DFT results

formula & case & functional & remark & result \\
\hline
reaction TaFCl$_{3}$⁺(g) → TaCl$_{3}$(g) + F⁺(g) & - & ωB97M-V//ωB97X-D3(BJ) & not checked against measurements; a ground state's spin is unsure; spin-contaminated & dissociation energy at 0 K 15.90 eV \\
gas-phase reaction Al(N(CH3)2)2(MeCp) → Al(N(CH3)2)(MeCp) + N(CH3)2 & - & a collision-limit estimate on CCSD(T)//PBE0-D3(BJ) with Lindemann falloff & not checked against measurements & log10 of an upper bound on the rate constant in s⁻¹ (300 °C, in 100 Pa of N2) -12.2 \\
dissociation step *Rh(C$_{2}$H$_{5}$)(PF$_{3}$)$_{2}$ → *Rh(PF$_{3}$)$_{2}$ + *C$_{2}$H$_{5}$ on the (110) facet of RhAl terminated by both Al and Rh & - & rev-vdW-DF2 & - & Rh-C distance in the transition state (breaking bond) 2.40 Å; magnitude of the transition state's imaginary frequency (rigid slab) 145 cm-1; net Bader charge on the adsorbate in the transition state -1.28 e; zero-point correction to the forward barrier -0.06 eV \\
1H-MoSe$_{2}$ monolayer, free-standing, with one top-side Se point vacancy and one K atom & landing site when arriving from above, periodic 80-atom sheet & r²SCAN+rVV10 & - & highest filled level relative to the vacuum (on the atom's side) -4.40 eV; lowest empty level relative to the vacuum (on the atom's side) -3.77 eV \\
reaction Ti(CH3CH(CH3)O)3(CH3C(CH3)O)* → Ti(CH3CH(CH3)O)3* + CH3C(CH3)O* on Si-terminated C54-TiSi2(111) & - & harmonic transition-state theory on r²SCAN+rVV10//rev-vdW-DF2 & the same calculation in rev-vdW-DF2 missed its lab check on barriers & log10 of the forward rate constant in s⁻¹ (200 °C) 4.7; log10 of the forward rate constant in s⁻¹ (300 °C) 6.2; log10 of the forward rate constant in s⁻¹ (400 °C) 7.3; log10 of the backward rate constant in s⁻¹ (300 °C, per site at unit coverages) 2.6 \\
tetragonal PbTiO$_{3}$(001) film (space group P4mm) between two short-circuited SrO-terminated SrRuO$_{3}$(001) electrodes & 17 cation planes thick, ending in TiO2, cubic perovskite SrRuO3 strained to fit the film, abrupt single-domain model, with Hf in place of all the outermost cations at its top interface, polarized toward the top interface, at the interface that the polarization points toward & r²SCAN+rVV10 & not checked against measurements & areal density of contacts from the film's Hf to the electrode's O 6.6 per nm²; shortest length of contacts from the film's Hf to the electrode's O 1.99 Å; mean length of contacts from the film's Hf to the electrode's O 1.99 Å; areal density of contacts from the film's Hf to the electrode's Sr 26.6 per nm²; shortest length of contacts from the film's Hf to the electrode's Sr 3.64 Å; mean length of contacts from the film's Hf to the electrode's Sr 3.64 Å \\
Langmuir–Hinshelwood reaction between C$_{6}$H$_{6}$* and O* giving cyclo[CCHCHCHCHCH]* and OH* on Ir(111) & - & optB88-vdW//rev-vdW-DF2 & the same calculation in rev-vdW-DF2 missed its lab check & activation barrier from the separately adsorbed reactants 1.89 eV \\
non-crystalline GeO$_{2}$ & reaction Ge-O + H2 → Ge-H + H-O of one molecule with one Ge-O bond, for one representative 1.76 Å Ge–O bond, attacked Ge coordinated by 4 O, leaving O by 2 Ge, Ge–O–Ge angle 126° & PBE0-D3(BJ) on r²SCAN+rVV10 geometries & not checked against measurements; a learned potential made the glass & energy of the molecule beside the bond before it reacts (relative to the free gas and the empty glass) -0.09 eV \\
amorphous In-Ga-Zn-O (In:Ga:Zn = 1:1:4) & Zn atom (bonded to 4 O; 3.89 Å from the defect) (the lower in coupling of 2 such) at an O vacancy holding one H (charge -1; as H on metal; the missing O was bonded to 1 In and 3 Zn; nearest metals Ga at 1.5 Å, In at 1.8 Å, Zn at 2.5 Å, Zn at 2.6 Å and Zn at 3.3 Å) & HSE06 on r²SCAN geometries & such values missed their lab check; a learned potential made the glass; metals trap two of the electrons, and in HSE06 such forms are almost never as stable as charge +1 & quadrupole coupling C_Q of ⁶⁷Zn -23.6 MHz \\
Zn$_{0.67}$Mg$_{0.33}$O (wurtzite), Al content 12.5% of cation sites, compensating cation vacancies 6.25% of cation sites & stress-free, Zn$_{23}$Mg$_{16}$Al$_{6}$O$_{48}$ SQS supercell, one configuration & r²SCAN+rVV10 & - & mean Born effective charge of Zn (perpendicular to c) 1.97 e; mean Born effective charge of Zn (along c) 2.03 e; mean Born effective charge of Mg (perpendicular to c) 1.89 e; mean Born effective charge of Mg (along c) 1.97 e; mean Born effective charge of Al (perpendicular to c) 2.61 e; mean Born effective charge of Al (along c) 2.69 e \\
the reaction Ni(CH2CHCH2)* → Ni(CH2CHCH)* + H* on Al/Ni-terminated NiAl(110) & - & harmonic transition-state theory on optB88-vdW//rev-vdW-DF2 & the same calculation in rev-vdW-DF2 missed its lab check on barriers & log10 of the forward rate constant in s⁻¹ (200 °C) -1.2; log10 of the forward rate constant in s⁻¹ (300 °C) 1.1; log10 of the forward rate constant in s⁻¹ (400 °C) 2.7; log10 of the backward rate constant in s⁻¹ (300 °C, per site at unit coverages) 6.5 \\
α-quartz SiO$_{2}$ & C$_{Si}$-Vac$_{O}$ associate, charge +2, C1 symmetry, local vibrational mode: the 2nd highest of 2 found about its light atoms & HSE06 at r²SCAN's lattice & its lab check passed, but had no case like this; further local modes may be missing & harmonic wavenumber 1534 cm-1 \\